Calculated properties

Ba2NiWO6 in Fm-3m | DFT (PBEsol) | longitudinal sound velocity: 5.56 km/s | transverse sound speed cT: 3.05 km/s | characteristic Debye temperature Θ: 432 K
PtTe in No. 166 | r2SCAN meta-GGA | longitudinal sound velocity: 2.77 km/s | transverse sound speed cT: 1.47 km/s | characteristic Debye temperature Θ: 164 K
diamond-cubic Ge | rVV10 | longitudinal sound velocity: 4.73 km/s | transverse sound speed cT: 2.89 km/s | characteristic Debye temperature Θ: 325 K [experiment: longitudinal speed of sound 5.41 km/s, transverse speed of sound 3.207 km/s (cubic, 0 K), Debye temperature 360 K (3-layer polytype, calorimetric, fitted where Cm = half of 3R)]
AuBe5-type ZrNi5 in No. 216 | r²SCAN+D4 | longitudinal sound velocity: 6.14 km/s | transverse sound speed cT: 3.37 km/s | characteristic Debye temperature Θ: 486 K [experiment: Debye temperature 485 K (AuBe5 type)]